[r²SCAN] Sn-doped diamond (Fd-3m) with [Sn] = 2.8×10²¹ cm⁻³ (1.56 at.% on C sites), ordered doping, neutral -43m-symmetry centers, lattice parameters constrained to those of the undoped r2SCAN crystal (remark: not checked against measurements): ⟨d_NN⟩ around Sn = 1.871 Å, Sn off-center displacement = 0.00 Å, mean nearest-neighbour distance at the substitution site in the pristine host = 1.541 Å